DFT results

compound; space group; system; functional; remark; surface energy γ [J/m^2]
BaMgSi(010); Pnma; 7.1 Å thick layer; rMS-RPBEl; -; 0.70
La4CSe3(010); P2/c; 8.4 Å thick layer; MS-PBEl; doubtful: it includes the strain energy of another functional's geometry; 0.62
Ag3Cu(100); P4/nmm; 7.1 Å thick layer; PBEsol; -; 1.29
CsAgTeCl6(11-20); P312; 3.5 Å thick layer; PBEsol; -; 0.20
TiZnBi(001); I4/mmm; 13.7 Å thick layer; LDA; doubtful: it includes the strain energy of another functional's geometry; 0.49
Mg2NF(001); I41/amd; 7.5 Å thick layer; MS-B86bl; -; 0.81
LaPtPdGa2(100); P4/nmm; 6.5 Å thick layer; HSE06; doubtful: it includes the strain energy of another functional's geometry; 1.17
RuRh2Co(110); P4/mmm; 7.5 Å thick layer; r2SCAN; doubtful; 2.66
Ti4IrAu; P4/mmm; (110) surface, 6.4 Å film; HSE06; doubtful: it includes the strain energy of another functional's geometry; 2.24
MgZnGa(010); C2/m; 8.5 Å thick layer; HSE06; doubtful: it includes the strain energy of another functional's geometry; 0.81
CaFeCoC2(100); I-4m2; 10.2 Å thick layer; r2SCAN; -; 2.16
MgSc2Zn; P4/mmm; (110) surface, 9.4 Å film; r2SCAN; -; 1.29
Cs2RbI3(100); Immm; 10.6 Å thick layer; r2SCAN; -; 0.16
RhCo4(10-11); R-3m; 8.8 Å thick layer; r2SCAN; doubtful: it includes the strain energy of another functional's geometry; 2.40
PdAgSn2(10-10); P-3m1; 10.8 Å thick layer; HSE03; doubtful: it includes the strain energy of another functional's geometry; 0.79
Ni8InSn2; Immm; (001) surface, 10.9 Å film; HISS; doubtful: it includes the strain energy of another functional's geometry; 1.94